First-principles data

RPBE run on Heusler AlRu₂Ti finished: DOS near EF (about ±0.2 eV) = 0.920 states/eV per atom, avg. Fermi velocity vF = 3.227 10⁵ m/s, isotropic shear modulus μ (Hill approximation) = 91.89 GPa, aggregate Young's modulus Y (VRH) = 238.4 GPa, stiffness matrix element C11 = 315.8 GPa, stiffness matrix element C12 = 136.1 GPa